* H-terminated Si(110) (one H per surface Si) after addition of 1.6 HF per nm², recoil ejection of F from the surface, outermost F atom with 1 F-Si bond to the surface, recoil along the outward surface normal, 1.25 nm² cell, 0 K: RPBE on r2SCAN geometries (remark: the same calculation in r2SCAN missed its lab check on differences between elements' cohesive energies) energy to remove a neutral F atom to infinity without relaxation 6.30 eV
* monoclinic HfO2(-111), initially bare, with O replaced by 2 Cl at 0.8 per nm², recoil ejection of HfCl from the surface, collective outward-normal kick to HfCl including bridging ligands, 5 Hf-O, 1 Hf-Cl and 1 Cl-Hf surface bonds, Hf 1.77 Å below the highest atom, 1.31 nm² cell, 0 K: RPBE on r2SCAN geometries (remark: not checked against measurements) single-point removal energy of neutral HfCl with no geometry optimization 18.68 eV